First-principles data

(Zn, Ti)-codoped w-AlN with Zn on 8.33% and Ti on 8.33% of cation sites, (0001) film, -3% biaxial strain, one Al40Zn4Ti4N48 SQS, single-domain
functional: r2SCAN+rVV10
clamped-ion piezoelectric constant e33: -0.72 C/m²
internal-strain part of the piezoelectric constant e33: 1.81 C/m²
clamped-ion elastic constant C33: 509 GPa

polar o-ZrO2 with 6.25% of the cations replaced by Al and 1.56% of the O sites left vacant as compensation, (001) film, -1% biaxial strain, Zr30Al2O63 SQS cell, single domain, axis 1 = long axis, axis 3 ∥ P (fluorite reference)
functional: r2SCAN+rVV10
clamped-ion piezoelectric constant e33: 0.59 C/m²
internal-strain part of the piezoelectric constant e33: -2.07 C/m²
clamped-ion elastic constant C33: 447 GPa

wurtzite Zn0.67Mg0.33O doped with La (8.33% of cation sites), charge-compensated by cation vacancies (4.17% of cation sites), 0 GPa, Zn26Mg16La4O48 quasirandom supercell, single configuration, one polar domain
functional: r2SCAN+rVV10
clamped-ion piezoelectric constant e33: -0.45 C/m²
internal-strain part of the piezoelectric constant e33: 1.94 C/m²
clamped-ion elastic constant C33: 272 GPa

polar o-Hf0.5Zr0.5O2 with 3.12% of the cations replaced by Ca and 1.56% of the O sites left vacant as compensation, (111) film, -3% biaxial strain, Zr16Hf15CaO63 SQS cell, single domain, axis 1 = long axis, axis 3 ∥ P (fluorite reference)
functional: r2SCAN+rVV10
clamped-ion piezoelectric constant e33: 0.60 C/m²
internal-strain part of the piezoelectric constant e33: -3.04 C/m²
clamped-ion elastic constant C33: 466 GPa

(Zn, Ge)-codoped w-AlN with Zn on 8.33% and Ge on 8.33% of cation sites, 0 GPa, Al40Zn4Ge4N48 quasirandom supercell, single configuration, one polar domain
functional: r2SCAN+rVV10
clamped-ion piezoelectric constant e33: -0.49 C/m²
internal-strain part of the piezoelectric constant e33: 1.87 C/m²
clamped-ion elastic constant C33: 473 GPa

(Ca, Ti)-codoped w-GaN with Ca on 16.7% and Ti on 16.7% of cation sites, (0001) film, +2% biaxial strain, one Ga32Ca8Ti8N48 SQS, single-domain
functional: r2SCAN+rVV10
clamped-ion piezoelectric constant e33: -0.80 C/m²
internal-strain part of the piezoelectric constant e33: 2.32 C/m²
clamped-ion elastic constant C33: 342 GPa

substoichiometric polar Pca2_1 HfO2 with uncompensated oxygen vacancies occupying 1.56% of the O sublattice, Hf32O63 supercell, -2% biaxial strain in the (111) film plane, monodomain, long axis in direction 1 and fluorite-referenced polarization in direction 3
functional: r2SCAN+rVV10
clamped-ion piezoelectric constant e33: 0.63 C/m²
internal-strain part of the piezoelectric constant e33: -2.52 C/m²
clamped-ion elastic constant C33: 469 GPa

polar o-HfO2 with 9.38% of the cations replaced by Sr and 4.69% of the O sites left vacant as compensation, zero external stress, one Hf29Sr3O61 SQS supercell, one domain, index 1 for the long axis and 3 for the polar axis, pointing along P relative to fluorite
functional: r2SCAN+rVV10
remark: the polar phase is strongly distorted; functionals disagree widely
clamped-ion piezoelectric constant e33: 0.40 C/m²
internal-strain part of the piezoelectric constant e33: -0.96 C/m²

wurtzite AlN with Mg on 4.17% of the cation sites and Sn on 4.17% of the cation sites, stress-free, one quasi-random Al44Mg2Sn2N48 cell, single domain
functional: r2SCAN+rVV10
clamped-ion piezoelectric constant e33: -0.43 C/m²
internal-strain part of the piezoelectric constant e33: 1.96 C/m²
clamped-ion elastic constant C33: 460 GPa

polar orthorhombic (Pca21) ZrO2, (001) film at +1% biaxial strain, single domain, axis 1 the long one and 3 along the polarization as counted from fluorite
functional: r2SCAN+rVV10
clamped-ion piezoelectric constant e33: 0.64 C/m²
internal-strain part of the piezoelectric constant e33: -2.62 C/m²
clamped-ion elastic constant C33: 415 GPa

polar o-Hf0.5Zr0.5O2 with 6.25% of the cations replaced by Gd and 1.56% of the O sites left vacant as compensation, (001) film, -2% biaxial strain, Hf15Zr15Gd2O63 SQS cell, single domain, axis 1 = long axis, axis 3 ∥ P (fluorite reference)
functional: r2SCAN+rVV10
clamped-ion piezoelectric constant e33: 0.64 C/m²
internal-strain part of the piezoelectric constant e33: -1.68 C/m²
clamped-ion elastic constant C33: 446 GPa

wurtzite AlN with Ga on 66.7% of the cation sites, stress-free, one quasi-random Ga32Al16N48 cell, single domain
functional: r2SCAN+rVV10
clamped-ion piezoelectric constant e33: -0.74 C/m²
internal-strain part of the piezoelectric constant e33: 1.71 C/m²
clamped-ion elastic constant C33: 474 GPa

wz-ZnO with a cation-site Ca concentration of 8.33%, (0001) film, -1% biaxial strain, one Zn44Ca4O48 SQS, single-domain
functional: r2SCAN+rVV10
clamped-ion piezoelectric constant e33: -0.67 C/m²
internal-strain part of the piezoelectric constant e33: 2.00 C/m²
clamped-ion elastic constant C33: 305 GPa

Si-substituted Pca2₁ HfO2, 6.25% of cation sites, (111) film, +2% biaxial strain, Hf30Si2O64 SQS cell, single domain, axis 1 = long axis, axis 3 ∥ P (fluorite reference)
functional: r2SCAN+rVV10
remark: the polar phase is strongly distorted
clamped-ion piezoelectric constant e33: 0.43 C/m²
internal-strain part of the piezoelectric constant e33: -2.70 C/m²
clamped-ion elastic constant C33: 455 GPa

polar o-Hf0.5Zr0.5O2 with 12.5% of the cations replaced by Ga and 3.12% of the O sites left vacant as compensation, (111) film, 0% biaxial strain, Hf14Zr14Ga4O62 SQS cell, single domain, axis 1 = long axis, axis 3 ∥ P (fluorite reference)
functional: r2SCAN+rVV10
clamped-ion piezoelectric constant e33: 0.45 C/m²
internal-strain part of the piezoelectric constant e33: -1.73 C/m²
clamped-ion elastic constant C33: 435 GPa

polar o-Hf0.5Zr0.5O2 with 6.25% of the cations replaced by Eu and 1.56% of the O sites left vacant as compensation, zero external stress, one Hf15Zr15Eu2O63 SQS supercell, one domain, index 1 for the long axis and 3 for the polar axis, pointing along P relative to fluorite
functional: r2SCAN+rVV10
clamped-ion piezoelectric constant e33: 0.60 C/m²
internal-strain part of the piezoelectric constant e33: -2.15 C/m²
clamped-ion elastic constant C33: 426 GPa

polar orthorhombic (Pca21) Hf0.5Zr0.5O2 with Be on 3.12% of the cation sites and compensating vacancies on 1.56% of the O sites, stress-free, one quasi-random Zr16Hf15BeO63 cell, single domain, axis 1 the long one and 3 along the polarization as counted from fluorite
functional: r2SCAN+rVV10
clamped-ion piezoelectric constant e33: 0.59 C/m²
internal-strain part of the piezoelectric constant e33: -1.96 C/m²
clamped-ion elastic constant C33: 430 GPa

wurtzite Zn0.67Mg0.33O with Zr on 4.17% of the cation sites and compensating vacancies on 4.17% of the cation sites, stress-free, one quasi-random Zn28Mg16Zr2O48 cell, single domain
functional: r2SCAN+rVV10
clamped-ion piezoelectric constant e33: -0.36 C/m²
internal-strain part of the piezoelectric constant e33: 2.15 C/m²
clamped-ion elastic constant C33: 272 GPa

HfO2 with tungsten on 12.5% of its cation sites and charge-compensating vacancies on 6.25% of its cation sites, in the polar orthorhombic Pca2_1 phase, zero external stress, one Hf26W4O64 SQS supercell, one domain, index 1 for the long axis and 3 for the polar axis, pointing along P relative to fluorite
functional: r2SCAN+rVV10
clamped-ion piezoelectric constant e33: 0.54 C/m²
internal-strain part of the piezoelectric constant e33: -2.33 C/m²
clamped-ion elastic constant C33: 447 GPa

wz-GaN with a cation-site B concentration of 4.17%, (0001) film, +1% biaxial strain, one Ga46B2N48 SQS, single-domain
functional: r2SCAN+rVV10
clamped-ion piezoelectric constant e33: -0.83 C/m²
internal-strain part of the piezoelectric constant e33: 1.69 C/m²
clamped-ion elastic constant C33: 462 GPa

wz-ZnO with a cation-site Be concentration of 8.33%, (0001) film, +2% biaxial strain, one Zn44Be4O48 SQS, single-domain
functional: r2SCAN+rVV10
clamped-ion piezoelectric constant e33: -0.61 C/m²
internal-strain part of the piezoelectric constant e33: 2.21 C/m²
clamped-ion elastic constant C33: 296 GPa

wz-Ga0.75Sc0.25N with a cation-site Y concentration of 2.08%, 0 GPa, Ga35Sc12YN48 quasirandom supercell, single configuration, one polar domain
functional: r2SCAN+rVV10
clamped-ion piezoelectric constant e33: -0.88 C/m²
internal-strain part of the piezoelectric constant e33: 2.48 C/m²
clamped-ion elastic constant C33: 375 GPa

wz-GaN with a cation-site Er concentration of 50%, 0 GPa, Ga24Er24N48 quasirandom supercell, single configuration, one polar domain
functional: r2SCAN+rVV10
clamped-ion piezoelectric constant e33: -0.66 C/m²
internal-strain part of the piezoelectric constant e33: 3.09 C/m²
clamped-ion elastic constant C33: 311 GPa

polar o-ZrO2 with 6.25% of the cations replaced by La and 1.56% of the O sites left vacant as compensation, (001) film, -2% biaxial strain, Zr30La2O63 SQS cell, single domain, axis 1 = long axis, axis 3 ∥ P (fluorite reference)
functional: r2SCAN+rVV10
remark: functionals disagree widely
clamped-ion piezoelectric constant e33: 0.64 C/m²
internal-strain part of the piezoelectric constant e33: -1.55 C/m²

polar Pca2₁ phase of ZrO2 with 6.25 cat.% Ga and F on 3.12% of anion sites, zero external stress, one Zr30Ga2O62F2 SQS supercell, one domain, index 1 for the long axis and 3 for the polar axis, pointing along P relative to fluorite
functional: r2SCAN+rVV10
clamped-ion piezoelectric constant e33: 0.61 C/m²
internal-strain part of the piezoelectric constant e33: -2.30 C/m²
clamped-ion elastic constant C33: 428 GPa

polar o-Hf0.5Zr0.5O2 with 3.12% of the cations replaced by Mg and 1.56% of the O sites left vacant as compensation, (111) film, +3% biaxial strain, Zr16Hf15MgO63 SQS cell, single domain, axis 1 = long axis, axis 3 ∥ P (fluorite reference)
functional: r2SCAN+rVV10
clamped-ion piezoelectric constant e33: 0.56 C/m²
internal-strain part of the piezoelectric constant e33: -1.89 C/m²
clamped-ion elastic constant C33: 414 GPa

wurtzite Al0.67Sc0.33N with Ga on 25% of the cation sites, stress-free, one quasi-random Al20Sc16Ga12N48 cell, single domain
functional: r2SCAN+rVV10
clamped-ion piezoelectric constant e33: -0.66 C/m²
internal-strain part of the piezoelectric constant e33: 2.87 C/m²
clamped-ion elastic constant C33: 364 GPa

cation-codoped polar orthorhombic ZrO2 containing Y (9.38% of cation sites) and V (9.38% of cation sites), zero external stress, one Zr26Y3V3O64 SQS supercell, one domain, index 1 for the long axis and 3 for the polar axis, pointing along P relative to fluorite
functional: r2SCAN+rVV10
remark: the polar phase is strongly distorted; functionals disagree widely
clamped-ion piezoelectric constant e33: 0.50 C/m²
internal-strain part of the piezoelectric constant e33: -2.47 C/m²

polar orthorhombic (Pca21) Hf0.5Zr0.5O2 with La on 12.5% of the cation sites and compensating vacancies on 3.12% of the O sites, (111) film at +2% biaxial strain, one quasi-random Hf14Zr14La4O62 cell, single domain, axis 1 the long one and 3 along the polarization as counted from fluorite
functional: r2SCAN+rVV10
remark: the polar phase is strongly distorted
clamped-ion piezoelectric constant e33: 0.42 C/m²
internal-strain part of the piezoelectric constant e33: -1.05 C/m²
clamped-ion elastic constant C33: 396 GPa

(Li, Si)-codoped w-GaN with Li on 2.08% and Si on 4.17% of cation sites, 0 GPa, Ga45Si2LiN48 quasirandom supercell, single configuration, one polar domain
functional: r2SCAN+rVV10
clamped-ion piezoelectric constant e33: -0.84 C/m²
internal-strain part of the piezoelectric constant e33: 1.64 C/m²
clamped-ion elastic constant C33: 468 GPa

(Zn, Si)-codoped w-AlN with Zn on 8.33% and Si on 8.33% of cation sites, (0001) film, -3% biaxial strain, one Al40Zn4Si4N48 SQS, single-domain
functional: r2SCAN+rVV10
clamped-ion piezoelectric constant e33: -0.62 C/m²
internal-strain part of the piezoelectric constant e33: 1.53 C/m²
clamped-ion elastic constant C33: 550 GPa

(Li, Al)-codoped w-ZnO with Li on 8.33% and Al on 8.33% of cation sites, 0 GPa, Zn40Li4Al4O48 quasirandom supercell, single configuration, one polar domain
functional: r2SCAN+rVV10
clamped-ion piezoelectric constant e33: -0.58 C/m²
internal-strain part of the piezoelectric constant e33: 1.86 C/m²
clamped-ion elastic constant C33: 310 GPa